MgCdSi2As4 (space group No. 82) was studied in GW (G0W0@HSE06), where its computed Eg equals 1.93 eV.

Within r2SCAN, BaLaAlO4 (space group No. 107) is found to have an atomic volume of 13.6 Å³ per atom.

Within PBEsol, CoNiV2Sb4 (space group No. 164) (+1.5% biaxial strain parallel to (0001)) is found to have a computed Eg of 0.00 eV.

Co8Ru (space group No. 139) was studied in HSE06, where its atomic volume equals 11.7 Å³ per atom.